Simulation summary

At the HSE06 hybrid DFT level, an Al2MnMo3C2(11-20) slab (space group P3m1, #156) (4.4 Å thick film) (remark: doubtful) shows a work function Φ of 3.99 eV.
At the HSE06 hybrid DFT level, a CuSrBaGe(11-20) slab (space group R3m, #160) (6.5 Å thick film) shows a work function Φ of 2.62 eV.
According to r2SCAN meta-GGA, a (11-20)-oriented slab of FePtO2 (slab thickness of about 8 Å, indexed in the ordered cell, Fe atoms nearest the surface replaced with Ni) (remark: doubtful: the cells may be in different spin or electronic states, so their differences needn't come from the stated change) has a work function Φ of 4.54 eV.
At the r2SCAN meta-GGA level, the (11-20) surface of PtPd (space group P-6m2) (6.8 Å film) shows a work function Φ of 4.82 eV.
At the r2SCAN meta-GGA level, a (001) film of Sc5Si2Te2 (about 11 Å thick (on the ordered crystal's own axes)) shows a work function Φ of 2.82 eV.
According to HSE06 hybrid DFT, a (10-11)-oriented slab of Ag2Pd7 (around 11 Å thick, {311} surface in the parent cubic setting, substitutional Au on the outermost Ag sites) has a work function Φ of 5.11 eV.
According to DFT (PBEsol), an AlTi2O5(001) slab (space group Cmcm, #63) (14.5 Å thick film) has a work function Φ of 3.05 eV.
According to r2SCAN+D4, an Al3Ag(100) slab (space group P4/nmm, #129) (7.2 Å thick film) has a work function Φ of 4.12 eV.
According to r2SCAN+rVV10, the (101) surface of Hf3Zn2In (space group P4/mmm) (11.7 Å film) has a work function Φ of 4.13 eV.
At the DFT (PBEsol) level, a PtPdCaGe2(100) slab (space group I-4m2, #119) (6.4 Å thick film) shows a work function Φ of 4.00 eV.
At the r2SCAN meta-GGA level, a Ni5Pd2Pt2(001) slab (space group C2/m, #12) (11.0 Å thick film) shows a work function Φ of 4.99 eV.
At the DFT (PBEsol) level, an AsTe2(11-20) slab (space group P-3m1, #164) (14.5 Å thick film) shows a work function Φ of 4.81 eV.
According to DFT (PBEsol), a CoFe3(100) slab (space group P4/nmm, #129) (7.0 Å thick film) has a work function Φ of 4.01 eV.
According to HSE06 hybrid DFT, an Al3V5(100) slab (space group I-4m2, #119) (9.2 Å thick film) has a work function Φ of 4.55 eV.
According to r2SCAN+SOC, an Al8RhIr2(001) slab (space group Immm, #71) (5.7 Å thick film) has a work function Φ of 4.68 eV.
According to HSE06 hybrid DFT, the (110) surface of HfTa3Si2 (space group Fmm2) (8.8 Å film) has a work function Φ of 3.89 eV.